## C10H12ClN3O3S (space group Cc)
r2SCAN+rVV10 results
hole mass (at 3° from [101]): 3.0 m_e
hole mass (along b): 6.2 m_e
hole mass (at 10° from [10−1]): 22 m_e

## Ti$_2$ON$_2$ (space group P1, No. 1)
r2SCAN results
hole mass (at 13° from [101]): 0.76 m_e
hole mass (at 15° from [011]): 2.0 m_e
hole mass (at 7° from [110]): 5.7 m_e

## NaSmSe$_2$ (space group R-3m, No. 166)
r2SCAN+rVV10 results
hole mass (in the ab plane): 0.96 m_e
hole mass (along c): 1.1 m_e

## C$_{18}$H$_{10}$BF$_2$N$_3$ (space group P-1, No. 2)
r2SCAN+rVV10 results
hole mass (at 6° from [01−1]): 1.4 m_e
hole mass (at 15° from a): 6.8 m_e
hole mass (at 19° from [1−1−1]): 28 m_e